Sn₂Ge₃C (Imm2)
functional: r²SCAN
volume: 22.2 Å³ per atom

MgYAl4, (100) film, about 9 Å thick ({11-20} on the underlying hexagonal axes)
functional: r²SCAN
density of states within about 0.2 eV of the Fermi level: 0.464 states/eV per atom

PdF3 (R-3c), neutral F vacancy, 32-atom cell, Pd-rich
functional: PBEsol
defect formation energy: 0.86 eV

ScIn₃GaN₅ (Imm2), aluminum dopant on an indium site (site 1 of 3), 1/15 substitution
functional: vdW-DF2
remark: doubtful: it includes the strain energy of another functional's geometry
substitution energy: -3.35 eV

Ba₂ZnReO₆ (Fm3̄m), neutral vacant rhenium site, 40-atom host supercell, chemical potentials taken from the elemental phases
functional: PBEsol
remark: doubtful
defect formation energy: 8.07 eV

BaRhZn2 (R3m)
functional: r2SCAN+rVV10
density of states within about 0.4 eV of the Fermi level: 0.477 states/eV per atom

MnFe₄ (I4/mmm)
functional: PET-OMat-S (machine-learned potential)
lowest optical phonon at the zone centre (negative if imaginary): 166.6 cm⁻¹

Ta₂NbMo₃ (P4/mmm), neutral molybdenum on the tantalum site, 24-atom host supercell, chemical potentials taken from the elemental phases
functional: AM05
remark: doubtful: it includes the strain energy of another functional's geometry
defect formation energy: 0.27 eV